Simulation summary

With HSE06, we obtain for an interstitial Ta atom in CdI2-type HfS2 a shortest Ta–S bond length, q = +5 of 2.44 angstrom, a shortest Ta–S bond length, q = +4 of 2.46 angstrom, a shortest Ta–S bond length, q = +3 of 2.49 angstrom, a shortest Ta–S bond length, q = +2 of 2.52 angstrom, a shortest Ta–S bond length, q = +1 of 2.52 angstrom and a shortest Ta–S bond length, q = 0 of 2.52 angstrom.